Computed values

Q: What does rev-vdW-DF2 give for adsorbed Ni(CH$_{3}$CH(CH$_{3}$)NC(CH$_{3}$)NC(CH$_{3}$)CH$_{3}$) on NiAl(110) with mixed Al/Ni termination?
A: The minimum bond length from adsorbed-species nickel to surface aluminum is 2.25 Å, the shortest bond from adsorbate Ni to surface Ni is 2.52 Å, the minimum bond length from adsorbed-species carbon to surface aluminum is 2.07 Å, the minimum bond length from adsorbed-species nitrogen to surface aluminum is 1.99 Å, the minimum bond length from adsorbed-species nitrogen to surface nickel is 2.03 Å and the longest C–C bond in the adsorbed species is 1.53 Å.